trigonal dipotassium sulfite (P3̄m1, no. 164), Ba_{K} center (site 3 of 3), 1 of 12 replaced | MGGAC | total magnetization of the cell: 1.002 μB | largest atomic spin magnetic moment: 0.101 μB
triclinic NaLaS₂O₈ (P1̄, no. 2), Eu_{La} center, 1 of 4 replaced | DFT (PBEsol) | total magnetization of the cell: 6 μB | largest atomic spin magnetic moment: 6.158 μB
orthorhombic ordered RbCuS₀.₅Te₀.₅ (Amm2, no. 38), N_{S} center, 1 of 6 replaced | r2SCAN+D3(BJ)-ATM | total magnetization of the cell: 1 μB | largest atomic spin magnetic moment: 0.496 μB
monoclinic Ga₇AlN₅P₃ (Pm, no. 6), Nᵢ× center, 32 atoms/cell | r2SCAN+D3(BJ) | total magnetization of the cell: 0.998 μB | largest atomic spin magnetic moment: 0.344 μB
tetragonal NaAgF₄ (I4/mcm, no. 140), V_{Na}× center, 24 atoms/cell | DFT (PBEsol) (remark: doubtful: the moment doesn't fit the electron count, so bands are partly filled on this k-mesh) | total magnetization of the cell: 0.846 μB | largest atomic spin magnetic moment: 0.085 μB
monoclinic H₂FePO₅ (C2/c, no. 15), N_{O} center (next to 2 H), 5% N doping | TASK (remark: not the ground state) | total magnetization of the cell: 19 μB | largest atomic spin magnetic moment: 4.306 μB
Ba5Ta4O15 (P-3m1), P substituting for O (site 1 of 3), 1 in 15 | TASK (remark: doubtful) | total magnetization of the cell: 0.388 μB | largest atomic spin magnetic moment: 0.138 μB
monoclinic Zn₂Sn₂NAs₃ (C2, no. 5), Ge_{As} center (site 1 of 2), 1 of 12 replaced | DFT (PBEsol) (remark: doubtful: the moment doesn't fit the electron count, so bands are partly filled on this k-mesh) | total magnetization of the cell: 0.853 μB | largest atomic spin magnetic moment: 0.163 μB
Si2SSe3 (Cm), Sb substituting for Si, 25% Sb | r2SCAN+D3(BJ) | total magnetization of the cell: 1 μB | largest atomic spin magnetic moment: 0.218 μB
RbLiBr2 (P4/nmm), Te substituting for Br (6-fold site), 1 in 16 | r2SCAN+D3(BJ) | total magnetization of the cell: 1 μB | largest atomic spin magnetic moment: 0.502 μB
SiO2 (I-42d), Fe substituting for Si, 25% Fe | WC | total magnetization of the cell: 4 μB
orthorhombic MnAl₂ (Cmcm, no. 63) | hybrid DFT (HSE06) | total magnetization of the cell: 34.51 μB | largest atomic spin magnetic moment: 3.411 μB
tetragonal FrLiHgS₂ (I4̄m2, no. 119), In_{Hg} center, 11.1% In doping | DFT (PBEsol) (remark: doubtful) | total magnetization of the cell: 0.433 μB | largest atomic spin magnetic moment: 0.024 μB
tetragonal ZnInAlTe₄ (I4̄, no. 82), Pb_{In} center, 1 of 8 replaced | r2SCAN+rVV10 (remark: doubtful: the moment doesn't fit the electron count, so bands are partly filled on this k-mesh) | total magnetization of the cell: 0.750 μB | largest atomic spin magnetic moment: 0.089 μB
monoclinic Ag₂AuGaF₆ (C2/m, no. 12), Oᵢ× center, 30 atoms/cell | DFT (r2SCAN) | total magnetization of the cell: 2 μB | largest atomic spin magnetic moment: 0.673 μB
3R beta-CuCNS, vanadium on the Cu site, 12.5% V doping | PBEsol+SOC | total magnetization of the cell: 4.001 μB | largest atomic spin magnetic moment: 2.707 μB | maximum magnitude of the site-projected orbital moment: 0.104 μB
zinc-blende GaN (F-43m), Ru substituting for Ga, 1 in 16 | DFT (PBEsol) | total magnetization of the cell: 0.926 μB | largest atomic spin magnetic moment: 0.367 μB
tetragonal Cu₂InBSe₄ (I4̄, no. 82), Br_{Se} center, 1 of 20 replaced | BEEF-vdW (remark: doubtful: the moment doesn't fit the electron count, so bands are partly filled on this k-mesh) | total magnetization of the cell: 0.793 μB | largest atomic spin magnetic moment: 0.210 μB
monoclinic dipotassium hexafluorozirconate (C2/c, no. 15), Kᵢ× center, 54 atoms/cell | HLE16 | total magnetization of the cell: 1 μB | largest atomic spin magnetic moment: 0.780 μB
InGaP2 (R-3m), neutral In vacancy, 32-atom cell | DFT (LDA) (remark: doubtful: the moment doesn't fit the electron count, so bands are partly filled on this k-mesh) | total magnetization of the cell: 0.554 μB | largest atomic spin magnetic moment: 0.101 μB
HfPt2S3Se3 (P3m1), P substituting for S (site 1 of 3), 1 in 12 | r2SCAN+D3(BJ) (remark: doubtful: the moment doesn't fit the electron count, so bands are partly filled on this k-mesh) | total magnetization of the cell: 0.560 μB | largest atomic spin magnetic moment: 0.088 μB
Mg3CdSe4 (P-43m), Sb substituting for Se, 1 in 16 | r2SCAN-L | total magnetization of the cell: 0.999 μB | largest atomic spin magnetic moment: 0.250 μB
orthorhombic ZrFe₁₂ (Immm, no. 71), Nᵢ× center, 26 atoms/cell | hybrid DFT (HSE06) | total magnetization of the cell: 64.56 μB | largest atomic spin magnetic moment: 3.124 μB
monoclinic Mg₅CuO₆ (C2/m, no. 12), Ag_{Cu} center, 1 of 4 replaced | hybrid DFT (HSE06) (remark: doubtful: a missing or small moment may come from starting with too little spin, or none) | total magnetization of the cell: 2 μB
Han purple (BaCuSi₂O₆) (I4/mmm, no. 139), Hᵢ× center, 40 atoms/cell | DFT (r2SCAN) | total magnetization of the cell: 5 μB | largest atomic spin magnetic moment: 0.881 μB
monoclinic ZnC₄H₂O₄ (C2/c, no. 15), P_{C} center (next to 1 H), 1 of 16 replaced | BEEF-vdW | total magnetization of the cell: 1 μB | largest atomic spin magnetic moment: 0.306 μB
monoclinic LuH₂O₂Cl (P2₁/m, no. 11), V_{Cl}× center, 24 atoms/cell | r2SCAN+D3(BJ)-ATM | total magnetization of the cell: 1 μB | largest atomic spin magnetic moment: 0.056 μB
cubic ordered Sr₀.₂₅Ca₀.₇₅O (Pm3̄m, no. 221), Lu_{Sr} center, 1 of 4 replaced | DFT (r2SCAN) (remark: doubtful: the moment doesn't fit the electron count, so bands are partly filled on this k-mesh) | total magnetization of the cell: 0.777 μB | largest atomic spin magnetic moment: 0.022 μB
alpha-PbO2-type SnO2 (Pbcn), Au substituting for Sn, 12.5% Au | WC | total magnetization of the cell: 0.995 μB | largest atomic spin magnetic moment: 0.367 μB
monoclinic ordered Ga₀.₅Al₂.₅N₂P (Cm, no. 8), Al_{P}× center (site 2 of 2), 24 atoms/cell | DFT (PBEsol) (remark: doubtful) | total magnetization of the cell: 0.124 μB | largest atomic spin magnetic moment: 0.018 μB
monoclinic Hg₂Zn₅S₆Se (Cm, no. 8), N_{S} center (site 1 of 6), 16.7% N doping | DFT (r2SCAN) (remark: doubtful) | total magnetization of the cell: 0.417 μB | largest atomic spin magnetic moment: 0.125 μB
tetragonal Ga₂S₂Te (I4₁md, no. 109), W_{Ga} center, 1 of 16 replaced | r2SCAN+D3(BJ) (remark: doubtful: a missing or small moment may come from starting with too little spin, or none) | total magnetization of the cell: 1 μB | largest atomic spin magnetic moment: 0.543 μB